Simulation summary

Si(111), with one H on each top Si atom, etch step (*Si)3Si(OH) + H2O(g) + H2O(g) → (*Si)2Si(OH)2 + *SiH + H2O(g) (H2O breaking the Si-Si back bond, with a second H2O as the proton's relay), 1.15 nm² cell; transition-state theory on rev-vdW-DF2//r2SCAN+rVV10 (remark: r2SCAN+rVV10 missed its lab check on barriers); log10 of the rate constant in s⁻¹ for reaction from the adsorbed state at 25 °C: -26.8; log10 of the rate constant in s⁻¹ for reaction from the adsorbed state at 250 °C: -10.8; log10 of the rate constant in s⁻¹ for reaction from the adsorbed state at 600 °C: -2.3